{"compound": "monoclinic Sc2VC2(010) surface", "space_group": "C2/c, no. 15", "system": "14.5 Å film", "method": "hybrid DFT (HSE06)", "work function [eV]": 3.09}
{"compound": "tetragonal ZrWCoSi2(100) surface", "space_group": "I-4m2, no. 119", "system": "3.7 Å film", "method": "DFT (PBEsol)", "work function [eV]": 4.32}
{"compound": "NiAuSnSb", "space_group": "P3m1", "system": "(11-20) surface, 8.2 Å film", "method": "DFT (LDA)", "work function [eV]": 4.76}
{"compound": "ZrTiSi", "space_group": "I4/mmm", "system": "(001) surface, 22.0 Å film", "method": "DFT (PBEsol)", "work function [eV]": 3.31}
{"compound": "tetragonal Cu4Al(100) surface", "space_group": "I4/m, no. 87", "system": "8.6 Å film", "method": "hybrid DFT (HSE06)", "work function [eV]": 4.20}
{"compound": "monoclinic TiTa2W8(001) surface", "space_group": "C2/m, no. 12", "system": "13.7 Å film", "method": "r²SCAN+SOC", "work function [eV]": 3.98}
{"compound": "tetragonal Ba8Mg(101) surface", "space_group": "I4/mmm, no. 139", "system": "9.0 Å film", "method": "hybrid DFT (HSE06)", "work function [eV]": 2.30}
{"compound": "TiFeSi", "space_group": "Pnma", "system": "(010) surface, 5.8 Å film", "method": "hybrid DFT (HSE06)", "work function [eV]": 4.71}